First-principles data

single Re atom on a freestanding hexagonal-phase SiO2 bilayer, pristine
functional: HSE06+rVV10 on r²SCAN+rVV10 geometries
remark: the same calculation in r2SCAN+rVV10 missed its lab check; a second code binds it more weakly
E_bind at the most favourable binding site, free-atom reference, positive when bound: 0.18 eV
relative energy of the permeation transition state (reference: isolated atom): 1.28 eV